First-principles data

Ga incorporated on the Pt sublattice in CoPt$_{3}$ (space group Pm$\bar{3}$m) (8.33% Ga substitution) was studied in PBEsol+DMFT, where its largest long-lived d-shell local moment in the paramagnetic state equals 1.578 μB and its maximum short-time (τ = 0) d-shell moment equals 1.895 μB.
Within SOGGA, AuBi$_{5}$Ca$_{8}$ (space group I$\bar{4}$) (remark: doubtful: it includes the strain energy of another functional's geometry) is found to have a heat of formation of -0.83 eV per atom.
Within DFT-PBEsol, Mg3CdAsSe2I (space group P1) is found to have an enthalpy of mixing ΔH$_{mix}$ from the I$\bar{4}$ end members Cd$_{4}$AsSe$_{2}$I and Mg$_{4}$AsSe$_{2}$I of -3.471 meV/atom.
Within DFT-r2SCAN, B3AlNAs3 (space group Amm2) is found to have a mass per unit volume of 4.678 g/cc, a mean NN distance of 1.873 angstrom, a unit cell dimension a of 3.328 angstrom, a length of lattice vector b of 6.669 angstrom, a c lattice constant of 9.538 angstrom and a mean nearest-neighbour (NN) distance of arsenic for a coordination number of 3 of 2.068 angstrom.
Within rSCAN, geikielite (MgO$_{3}$Ti) is found to have a calculated widest DOS gap near the Fermi level E$_{F}$ of 3.960 eV and a calculated energy of the lowest unoccupied state relative to the highest occupied state of 3.960 eV. Experimentally, MgO3Ti (R-3) has a band gap of 3.7 eV (298 K).
A neutral missing Y atom in Al$_{3}$GaY$_{2}$Zn$_{4}$ (space group P$\bar{4}$m2) (30-atom supercell) was studied in r²SCAN+SOC, where its density of electronic states g(E) within roughly 0.4 eV on either side of the Fermi level equals 0.298 states/eV per atom.
Ga2AlInSe6 (space group Cm) was studied in TM (remark: doubtful: it includes the strain energy of another functional's geometry), where its enthalpy of mixing ΔH$_{mix}$ from the Cmc21 end members GaAlSe$_{3}$ and GaInSe$_{3}$ equals 5.545 meV/atom.
Mg incorporated on the Al sublattice (site 3 of 3) in Al$_{3}$As$_{7}$Ga$_{2}$In$_{2}$ (space group Cm) (1 out of 9) was studied in DFT-r2SCAN, where its unit cell dimension a equals 7.105 angstrom, its length of lattice vector b equals 4.103 angstrom, its c lattice constant equals 23.69 angstrom, its mean distance between the dopant and its 4 nearest neighbours equals 2.575 angstrom and its relative change in volume per atom equals 0.676 %.
Within r²SCAN+D3(BJ), a neutral missing Cl atom in Cl$_{6}$Fr$_{2}$Mo (space group Fm$\bar{3}$m) (36-atom supercell, referenced to the pure elements) (remark: doubtful: the cells may differ in a second way, such as a distortion that only some of them made, so their differences needn't come from the stated change) is found to have a defect formation energy of 1.85 eV.
P substituting for Ge (site 5 of 5) in Sn6CGe5 (space group P1) (1 in 10) was studied in rMS-RPBEl (remark: doubtful: it includes the strain energy of another functional's geometry), where its substitutional energy equals 0.13 eV.
Within HSE06+D3(BJ), a neutral N vacancy in HgC4N2H4Br2 (space group C2/m) (26-atom cell, from the pure elements) (remark: doubtful: it includes the strain energy of another functional's geometry) is found to have a defect formation energy of 1.50 eV.
The (10-10) surface of TiNi2Si6 (space group P-3m1) (12.8 Å film) was studied in vdW-DF, where its density of electronic states g(E) within roughly 0.2 eV on either side of the Fermi level equals 0.372 states/eV per atom.
P incorporated on the Se sublattice (site 4 of 8) in a sheet of Hf$_{3}$S$_{2}$Se$_{8}$Zr$_{2}$ (6.25% P substitution) was studied in DFT-HSE06, where its calculated widest DOS gap near the Fermi level E$_{F}$ equals 1.020 eV and its calculated energy of the lowest unoccupied state relative to the highest occupied state equals 0.000 eV.
The (010) surface of Sc6NiGa5 (space group Cmmm) (20.8 Å film) was studied in BEEF-vdW, where its calculated electronic band gap equals 0.00 eV.
Within HSE06+D3(BJ), a neutral Se-on-S antisite (site 4 of 6) in TaMoS3Se (space group P3m1) (36-atom cell) is found to have a density of electronic states g(E) within roughly 0.4 eV on either side of the Fermi level of 0.300 states/eV per atom.
Within DFT-HSE06, Ba3SrNi2H8 (space group Amm2) is found to have an enthalpy of mixing ΔH$_{mix}$ from the I4/mmm end members Sr$_{2}$NiH$_{4}$ and Ba$_{2}$NiH$_{4}$ of 5.707 meV/atom.